Relaxed structures from a DFT study of Mn on Si's site at the 90° Shockley partial in Si (Fd-3m)

They can include metastable forms and reference structures, such as a clean host or a free molecule. Learned potentials proposed many of the starting structures, and made any amorphous part.

The defect in the dipole's cell (MnSi575, charge -1, net moment 4 μB), relaxed in r2SCAN:
576
Lattice="18.8433 -18.9121 -0.0004 21.0148 18.9121 -0.0003 0 0 15.3992" pbc="T T T"
Si 16.445 -12.996 0.041
Si 23.079 -12.996 0.043
Si 18.661 -12.208 0.036
Si 25.252 -12.164 0.037
Si 11.928 -9.849 0.028
Si 7.473 -6.652 0.048
Si 9.705 -5.785 0.044
Si 30.709 5.798 0.044
Si 32.943 6.663 0.043
Si 26.256 9.058 0
Si 28.495 9.861 0.03
Si 15.149 12.188 0.009
Si 21.748 12.213 0.033
Si 17.325 13.011 0.028
Si 23.964 12.999 0.044
Si 21.001 -16.154 0.096
Si 16.534 -15.358 0.08
Si 9.696 -3.369 0.065
Si 31.763 -2.857 0.095
Si 5.061 -2.747 0.104
Si 37.876 -0.396 0.149
Si 35.333 2.75 0.084
Si 8.648 2.895 0.127
Si 30.716 3.384 0.062
Si 4.335 3.564 0.099
Si 17.212 15.366 0.069
Si 23.863 15.359 0.085
Si 19.394 16.164 0.081
Si 2.472 0.401 0.184
Si 35.583 0.382 0.171
Si 4.732 -0.392 0.256
Si 31.294 -0.58 0.516
Si 9.093 0.617 0.53
Si 11.364 0.628 1.423
Si 29.052 -0.621 1.49
Si 15.754 -0.395 1.692
Si 24.647 0.407 1.745
Si 26.428 -3.597 1.822
Si 13.152 -3.472 1.823
Si 19.9 -3.543 1.834
Si 28.639 -2.907 1.803
Si 15.454 -2.74 1.819
Si 22.135 -2.739 1.829
Si 22.399 -0.388 1.782
Si 18.02 0.393 1.757
Si 18.293 2.742 1.816
Si 24.97 2.752 1.838
Si 11.779 2.909 1.783
Si 20.53 3.547 1.831
Si 13.994 3.595 1.802
Si 14.055 5.934 1.842
Si 15.292 -9.839 1.926
Si 21.943 -9.849 1.918
Si 28.52 -9.802 1.868
Si 17.523 -9.056 1.916
Si 24.139 -9.044 1.909
Si 30.736 -6.793 1.866
Si 17.559 -6.693 1.876
Si 24.161 -6.701 1.872
Si 13.086 -5.852 1.877
Si 19.791 -5.903 1.87
Si 26.366 -5.933 1.852
Si 27.267 3.496 1.851
Si 20.635 5.907 1.867
Si 27.335 5.873 1.893
Si 16.259 6.707 1.861
Si 22.868 6.698 1.879
Si 9.686 6.794 1.861
Si 16.276 9.054 1.895
Si 22.898 9.062 1.915
Si 11.904 9.804 1.868
Si 25.13 9.848 1.929
Si 18.474 9.857 1.91
Si 18.43 12.213 1.946
Si 17.681 -16.146 2.009
Si 19.88 -15.354 2.011
Si 13.086 -13.018 1.973
Si 19.779 -12.998 1.966
Si 15.313 -12.211 1.961
Si 21.978 -12.204 1.961
Si 10.813 -9.022 1.955
Si 10.827 -6.618 1.957
Si 32.91 -5.972 1.951
Si 6.316 -5.884 1.978
Si 32.842 -3.638 2.005
Si 6.242 -3.512 2.015
Si 34.975 -2.755 2.017
Si 8.464 -2.648 2.026
Si 31.95 2.66 2.019
Si 5.437 2.767 2.033
Si 34.171 3.521 2.005
Si 7.566 3.657 2.039
Si 7.507 5.989 1.967
Si 29.595 6.636 1.959
Si 29.608 9.039 1.958
Si 25.103 12.219 1.963
Si 20.629 13.006 1.96
Si 20.518 15.363 2
Si 22.718 16.152 2.013
Si 1.381 -0.401 2.09
Si 38.974 0.402 2.07
Si 34.596 -0.408 2.172
Si 5.806 0.421 2.202
Si 8.085 -0.311 2.388
Si 32.317 0.321 2.375
Si 12.381 -0.303 3.419
Si 28.051 0.31 3.478
Si 25.757 -0.398 3.626
Si 14.678 0.405 3.594
Si 29.647 -3.748 3.748
Si 25.426 -2.743 3.738
Si 12.027 -2.644 3.739
Si 19.085 -0.399 3.699
Si 21.338 0.408 3.713
Si 15.003 2.749 3.72
Si 17.227 3.538 3.744
Si 10.775 3.755 3.735
Si 18.637 -9.843 3.846
Si 25.225 -9.828 3.838
Si 20.852 -9.05 3.838
Si 27.422 -9.053 3.795
Si 14.168 -9.047 3.847
Si 14.198 -6.666 3.807
Si 20.885 -6.692 3.799
Si 27.425 -6.734 3.779
Si 29.643 -6.054 3.779
Si 16.453 -5.901 3.796
Si 23.1 -5.889 3.792
Si 16.554 -3.538 3.753
Si 23.205 -3.533 3.757
Si 18.816 -2.751 3.755
Si 28.4 2.658 3.758
Si 21.612 2.76 3.759
Si 23.873 3.55 3.768
Si 17.327 5.895 3.781
Si 23.972 5.913 3.804
Si 10.781 6.06 3.774
Si 13 6.737 3.773
Si 19.542 6.698 3.796
Si 26.225 6.683 3.821
Si 13.002 9.057 3.794
Si 19.57 9.057 3.83
Si 15.198 9.837 3.828
Si 21.785 9.85 3.844
Si 21.001 -16.153 3.942
Si 16.55 -15.35 3.93
Si 16.453 -12.989 3.891
Si 23.08 -12.994 3.892
Si 18.668 -12.203 3.886
Si 25.254 -12.162 3.886
Si 11.929 -9.847 3.879
Si 7.472 -6.649 3.898
Si 9.705 -5.784 3.894
Si 9.695 -3.368 3.915
Si 35.353 2.759 3.941
Si 30.73 3.385 3.913
Si 4.335 3.565 3.946
Si 30.717 5.801 3.893
Si 32.948 6.667 3.895
Si 26.253 9.063 3.854
Si 28.492 9.865 3.881
Si 15.164 12.171 3.869
Si 21.748 12.212 3.879
Si 17.338 13.003 3.882
Si 23.964 12.999 3.892
Si 17.235 15.356 3.931
Si 23.863 15.359 3.931
Si 19.412 16.162 3.937
Si 31.776 -2.886 3.957
Si 5.061 -2.747 3.95
Si 37.937 -0.392 4.02
Si 2.471 0.401 4.018
Si 8.648 2.895 3.976
Si 4.731 -0.392 4.096
Si 35.679 0.402 4.069
Si 31.333 -0.609 4.37
Si 9.091 0.617 4.38
Si 29.082 -0.616 5.328
Si 11.362 0.626 5.273
Si 15.752 -0.395 5.547
Si 22.435 -0.387 5.626
Si 18.017 0.395 5.618
Si 24.703 0.401 5.583
Si 11.778 2.908 5.634
Si 28.521 -9.801 5.717
Si 30.738 -6.788 5.714
Si 17.562 -6.69 5.726
Si 24.168 -6.695 5.721
Si 13.086 -5.851 5.727
Si 19.795 -5.9 5.72
Si 26.373 -5.926 5.701
Si 26.44 -3.587 5.668
Si 13.151 -3.471 5.673
Si 19.906 -3.54 5.683
Si 28.655 -2.9 5.654
Si 15.453 -2.74 5.671
Si 22.143 -2.736 5.678
Si 18.291 2.746 5.67
Si 24.984 2.749 5.684
Si 20.528 3.549 5.688
Si 27.284 3.482 5.694
Si 13.993 3.594 5.653
Si 14.054 5.933 5.694
Si 20.633 5.909 5.72
Si 27.343 5.865 5.738
Si 16.262 6.699 5.711
Si 22.866 6.7 5.734
Si 9.685 6.795 5.71
Si 16.282 9.042 5.746
Si 11.904 9.808 5.716
Si 13.092 -13.014 5.824
Si 19.786 -12.993 5.816
Si 15.318 -12.207 5.811
Si 21.983 -12.199 5.811
Si 15.295 -9.836 5.776
Si 21.948 -9.845 5.767
Si 17.527 -9.053 5.766
Si 10.815 -9.02 5.805
Si 24.144 -9.039 5.759
Si 10.827 -6.616 5.807
Si 32.918 -5.984 5.803
Si 6.313 -5.881 5.828
Si 7.506 5.989 5.817
Si 29.599 6.639 5.807
Si 29.609 9.042 5.805
Si 22.896 9.064 5.768
Si 18.478 9.852 5.761
Si 25.128 9.851 5.782
Si 18.439 12.206 5.8
Si 25.101 12.222 5.815
Si 20.637 13.002 5.811
Si 17.695 -16.14 5.862
Si 19.891 -15.348 5.861
Si 32.859 -3.652 5.867
Si 6.239 -3.51 5.865
Si 34.988 -2.759 5.867
Si 8.462 -2.647 5.876
Si 1.417 -0.399 5.941
Si 39.033 0.413 5.926
Si 31.962 2.658 5.867
Si 5.434 2.767 5.883
Si 34.181 3.526 5.857
Si 7.564 3.657 5.888
Si 20.531 15.357 5.853
Si 22.728 16.152 5.864
Si 34.628 -0.409 6.024
Si 5.795 0.42 6.051
Si 8.079 -0.31 6.237
Si 32.348 0.318 6.216
Si 12.377 -0.304 7.269
Si 28.103 0.314 7.349
Si 14.672 0.406 7.444
Si 19.106 -0.399 7.548
Si 25.799 -0.398 7.482
Si 27.424 -9.051 7.644
Si 20.889 -6.689 7.649
Si 27.431 -6.73 7.628
Si 29.649 -6.047 7.63
Si 16.456 -5.899 7.646
Si 23.104 -5.886 7.642
Si 29.663 -3.74 7.601
Si 16.559 -3.536 7.602
Si 23.214 -3.528 7.605
Si 18.823 -2.749 7.605
Si 25.438 -2.74 7.587
Si 12.025 -2.645 7.59
Si 21.372 0.404 7.563
Si 15.001 2.749 7.571
Si 28.42 2.664 7.61
Si 21.622 2.758 7.609
Si 17.224 3.54 7.597
Si 23.886 3.541 7.619
Si 10.773 3.755 7.584
Si 17.325 5.897 7.636
Si 10.779 6.06 7.623
Si 12.998 6.741 7.623
Si 19.54 6.7 7.648
Si 12.999 9.062 7.645
Si 16.459 -12.984 7.741
Si 23.081 -12.994 7.743
Si 18.673 -12.199 7.735
Si 25.254 -12.161 7.736
Si 11.932 -9.843 7.728
Si 18.641 -9.839 7.696
Si 25.227 -9.827 7.688
Si 14.171 -9.043 7.697
Si 20.855 -9.047 7.688
Si 14.201 -6.663 7.657
Si 7.471 -6.649 7.747
Si 9.704 -5.783 7.744
Si 30.723 5.807 7.739
Si 23.977 5.907 7.654
Si 26.232 6.674 7.669
Si 32.954 6.672 7.745
Si 19.569 9.059 7.685
Si 26.255 9.057 7.702
Si 15.201 9.826 7.675
Si 21.784 9.852 7.697
Si 28.493 9.865 7.729
Si 15.171 12.155 7.717
Si 21.748 12.213 7.735
Si 17.341 12.997 7.729
Si 23.964 13.001 7.745
Si 21.002 -16.152 7.797
Si 16.558 -15.344 7.78
Si 9.694 -3.368 7.765
Si 31.798 -2.889 7.81
Si 5.061 -2.746 7.804
Si 35.366 2.764 7.79
Si 8.646 2.895 7.826
Si 30.746 3.398 7.758
Si 4.336 3.566 7.798
Si 17.242 15.349 7.782
Si 23.864 15.361 7.786
Si 19.418 16.159 7.784
Si 37.975 -0.391 7.852
Si 2.472 0.402 7.885
Si 35.739 0.412 7.896
Si 4.731 -0.391 7.956
Si 31.418 -0.602 8.234
Si 9.087 0.617 8.23
Si 11.359 0.627 9.122
Si 29.169 -0.634 9.193
Si 15.752 -0.395 9.392
Si 26.374 -5.928 9.549
Si 26.448 -3.591 9.514
Si 13.152 -3.471 9.523
Si 19.914 -3.538 9.533
Si 28.662 -2.906 9.512
Si 15.454 -2.739 9.52
Si 22.154 -2.735 9.529
Si 22.466 -0.388 9.484
Si 18.017 0.395 9.459
Si 24.753 0.39 9.451
Si 18.293 2.745 9.518
Si 24.999 2.744 9.538
Si 11.776 2.908 9.483
Si 20.53 3.549 9.534
Si 27.298 3.476 9.549
Si 13.992 3.595 9.503
Si 14.053 5.934 9.543
Si 15.3 -9.829 9.625
Si 21.947 -9.846 9.618
Si 28.519 -9.8 9.567
Si 17.531 -9.048 9.616
Si 24.142 -9.04 9.609
Si 30.733 -6.779 9.572
Si 17.566 -6.686 9.575
Si 24.169 -6.696 9.57
Si 32.924 -5.998 9.644
Si 13.086 -5.851 9.577
Si 19.799 -5.897 9.57
Si 20.634 5.909 9.569
Si 27.349 5.86 9.589
Si 16.259 6.705 9.565
Si 22.868 6.699 9.581
Si 9.685 6.796 9.56
Si 16.278 9.05 9.604
Si 22.898 9.063 9.617
Si 11.9 9.816 9.568
Si 25.129 9.849 9.63
Si 18.475 9.855 9.614
Si 17.687 -16.143 9.717
Si 19.885 -15.352 9.714
Si 13.104 -13.004 9.674
Si 19.782 -12.995 9.668
Si 15.325 -12.198 9.661
Si 21.98 -12.201 9.662
Si 10.816 -9.019 9.654
Si 10.828 -6.615 9.657
Si 6.315 -5.883 9.679
Si 32.855 -3.68 9.72
Si 6.24 -3.511 9.717
Si 34.98 -2.764 9.704
Si 8.463 -2.647 9.727
Si 31.993 2.659 9.689
Si 5.435 2.767 9.734
Si 34.191 3.541 9.702
Si 7.565 3.658 9.739
Si 7.506 5.989 9.667
Si 29.601 6.643 9.652
Si 29.61 9.043 9.653
Si 18.433 12.21 9.655
Si 25.103 12.221 9.664
Si 20.631 13.005 9.664
Si 20.524 15.362 9.709
Si 22.723 16.153 9.719
Si 1.398 -0.399 9.805
Si 34.697 -0.403 9.824
Si 39.001 0.407 9.8
Si 5.8 0.421 9.906
Si 8.081 -0.311 10.09
Si 32.481 0.342 10.052
Si 12.378 -0.303 11.117
Si 28.213 0.295 11.249
Si 25.869 -0.427 11.347
Si 14.674 0.406 11.291
Si 25.451 -2.759 11.443
Si 12.026 -2.644 11.439
Si 19.097 -0.399 11.389
Si 21.357 0.406 11.396
Si 15.001 2.749 11.419
Si 17.225 3.54 11.445
Si 10.773 3.756 11.434
Si 18.638 -9.843 11.546
Si 25.224 -9.83 11.538
Si 20.853 -9.051 11.538
Si 27.419 -9.052 11.493
Si 14.172 -9.042 11.546
Si 14.201 -6.663 11.506
Si 20.889 -6.691 11.499
Si 27.424 -6.733 11.479
Si 29.632 -6.028 11.484
Si 16.456 -5.899 11.495
Si 23.105 -5.89 11.492
Si 29.68 -3.718 11.463
Si 16.558 -3.537 11.451
Si 23.22 -3.533 11.455
Si 18.821 -2.75 11.451
Si 28.444 2.658 11.463
Si 21.621 2.758 11.454
Si 23.885 3.544 11.461
Si 17.326 5.897 11.485
Si 23.977 5.909 11.5
Si 10.779 6.061 11.473
Si 12.998 6.74 11.472
Si 19.541 6.7 11.497
Si 26.231 6.677 11.514
Si 12.999 9.06 11.492
Si 19.569 9.059 11.534
Si 15.194 9.84 11.535
Si 21.784 9.852 11.545
Si 21 -16.154 11.647
Si 16.542 -15.353 11.633
Si 16.451 -12.992 11.593
Si 23.079 -12.996 11.593
Si 18.666 -12.204 11.587
Si 25.252 -12.163 11.586
Si 11.933 -9.841 11.577
Si 7.473 -6.651 11.598
Si 9.705 -5.784 11.594
Si 9.695 -3.368 11.615
Si 31.778 -2.774 11.571
Si 35.345 2.751 11.643
Si 30.76 3.404 11.586
Si 4.334 3.564 11.649
Si 30.727 5.812 11.579
Si 32.954 6.676 11.59
Si 26.256 9.059 11.55
Si 28.495 9.862 11.579
Si 15.157 12.175 11.581
Si 21.748 12.213 11.584
Si 17.33 13.007 11.584
Si 23.964 13 11.594
Si 17.223 15.36 11.631
Si 23.863 15.36 11.637
Si 19.402 16.163 11.64
Si 5.061 -2.747 11.654
Si 37.923 -0.392 11.735
Si 2.471 0.401 11.737
Si 8.647 2.895 11.676
Mn 30.965 -0.463 11.791
Si 4.73 -0.392 11.806
Si 35.656 0.391 11.787
Si 9.09 0.617 12.081
Si 11.362 0.627 12.972
Si 15.753 -0.395 13.241
Si 29.066 -0.61 13.275
Si 22.443 -0.39 13.308
Si 18.017 0.395 13.306
Si 24.717 0.394 13.259
Si 11.778 2.909 13.333
Si 28.518 -9.8 13.415
Si 30.727 -6.786 13.408
Si 17.561 -6.693 13.425
Si 24.159 -6.707 13.423
Si 13.086 -5.851 13.426
Si 19.795 -5.902 13.418
Si 26.362 -5.944 13.404
Si 26.435 -3.613 13.381
Si 13.152 -3.471 13.372
Si 19.908 -3.542 13.379
Si 28.635 -2.905 13.373
Si 15.454 -2.74 13.369
Si 22.147 -2.738 13.373
Si 18.292 2.744 13.366
Si 24.992 2.744 13.377
Si 20.53 3.549 13.381
Si 27.291 3.482 13.384
Si 13.993 3.595 13.352
Si 14.054 5.934 13.392
Si 20.634 5.909 13.417
Si 27.346 5.864 13.433
Si 16.26 6.704 13.414
Si 22.868 6.7 13.428
Si 9.684 6.796 13.41
Si 11.9 9.81 13.414
Si 13.079 -13.026 13.52
Si 19.78 -12.998 13.517
Si 15.307 -12.215 13.51
Si 21.978 -12.205 13.511
Si 21.942 -9.852 13.468
Si 15.291 -9.842 13.475
Si 17.523 -9.057 13.465
Si 10.815 -9.021 13.504
Si 24.137 -9.048 13.459
Si 10.828 -6.617 13.507
Si 6.315 -5.884 13.528
Si 32.89 -5.939 13.493
Si 32.8 -3.597 13.512
Si 7.506 5.988 13.517
Si 29.603 6.633 13.5
Si 16.277 9.049 13.452
Si 29.611 9.037 13.504
Si 22.898 9.064 13.466
Si 25.13 9.849 13.479
Si 18.473 9.857 13.463
Si 18.431 12.213 13.502
Si 25.103 12.22 13.514
Si 20.63 13.004 13.513
Si 17.684 -16.145 13.565
Si 19.882 -15.353 13.563
Si 6.241 -3.512 13.566
Si 34.945 -2.745 13.553
Si 8.463 -2.648 13.576
Si 39 0.407 13.647
Si 31.921 2.651 13.56
Si 5.435 2.767 13.584
Si 34.152 3.509 13.553
Si 7.565 3.657 13.589
Si 20.521 15.36 13.556
Si 22.72 16.152 13.568
Si 1.397 -0.401 13.655
Si 34.444 -0.419 13.666
Si 32.065 0.288 13.809
Si 5.8 0.42 13.755
Si 8.082 -0.311 13.939
Si 12.38 -0.304 14.967
Si 27.948 0.337 15.103
Si 14.675 0.405 15.141
Si 19.098 -0.401 15.236
Si 25.698 -0.406 15.209
Si 21.358 0.405 15.241
Si 27.421 -9.056 15.346
Si 20.881 -6.696 15.349
Si 27.424 -6.738 15.331
Si 29.643 -6.061 15.332
Si 16.454 -5.902 15.344
Si 23.094 -5.895 15.342
Si 29.647 -3.759 15.305
Si 16.557 -3.538 15.3
Si 23.198 -3.539 15.308
Si 18.82 -2.751 15.3
Si 25.417 -2.756 15.29
Si 12.027 -2.645 15.289
Si 15.002 2.749 15.268
Si 28.382 2.671 15.324
Si 21.619 2.757 15.301
Si 17.225 3.538 15.295
Si 23.882 3.544 15.306
Si 10.775 3.757 15.284
Si 17.326 5.896 15.333
Si 23.977 5.908 15.348
Si 10.78 6.062 15.322
Si 12.999 6.741 15.321
Si 19.541 6.699 15.346
Si 12.999 9.061 15.34
Si 18.633 -9.847 15.395
Si 25.224 -9.831 15.389
Si 20.848 -9.055 15.387
Si 14.167 -9.048 15.396
Si 14.199 -6.667 15.356
Si 26.23 6.677 15.362
Si 19.569 9.059 15.382
Si 15.191 9.85 15.375
Si 21.784 9.852 15.395
